Computed values

Task: estimate the HSE06 result for ordered Cs0.25Rb0.5K0.25H (Cmmm).
Answer: longitudinal speed of sound in a polycrystal 2.979 km/s, transverse speed of sound in a polycrystal 1.814 km/s and elastic Debye temperature 197.7 K

Q: What does PBEsol give for CaIn2PbBr6 (R3) (+3% uniaxial strain along [0001])?
A: The energy relative to the unstrained cell is 0.863 meV/atom and the uniaxial stress, positive in tension is 0.266 GPa.

Q: What does HISS give for ordered Nb0.5Ta0.5Al3 (C2/m)?
A: The calculated band gap is 0.0 eV.

Task: estimate the HSE06 result for Ba2RuRhSi2 (P-4m2) (remark: doubtful: it relaxed to a cell whose proportions differ from the given one's by over 8%).
Answer: energy of formation -0.8 eV per atom

Task: estimate the r2SCAN result for SiGe3 (R3m) (+3% biaxial strain in the (0001) plane, other dimensions held).
Answer: lowest optical phonon at the zone centre (negative if imaginary) 59.02 cm⁻¹

Task: estimate the r2SCAN0 result for ordered IrPTe0.25S0.75 (R3).
Answer: volume 16 Å³ per atom

Q: What does HSE06 give for AgI3 (R-3m)?
A: The calculated smallest direct gap is 1.114 eV.

Task: estimate the rev-vdW-DF2 result for Cd2HgMnS4 (R3m) (remark: not the ground state).
Answer: net moment 0.6 μB per atom